Formula & System & Theory & Remark & ¹⁷O quadrupole coupling C_Q (eQV_zz/h) [MHz] & Quadrupolar asymmetry parameter η_Q \\
\hline
amorphous phase of InGaZnO4 (3 K/ps quench) & O atom (bonded to 2 Ga and 1 Zn; 2.69 Å from the defect) at an O vacancy (charge +2; the missing O was bonded to 1 In, 1 Ga and 2 Zn; nearest metals Zn at 2.1 Å, Zn at 2.2 Å, Ga at 2.2 Å, In at 2.3 Å and Ga at 2.9 Å) & r²SCAN & such values missed their lab check; a learned potential made the glass & 5.00 & 0.56 \\